compound & space group & system & method & result \\
\hline
Hf2SnGeO8 & Immm & -2.4% biaxial strain in the (001) plane & MACE-MPA-0 (machine-learned potential) & strain-induced change in total energy 23.92 meV atom⁻¹; half-trace of the in-plane stress tensor (compression negative) -14.12 GPa \\
Ge$_{4}$Si$_{3}$ & R3m & - & DFT (PBEsol) & volume per atom 21.5 Å^3/atom \\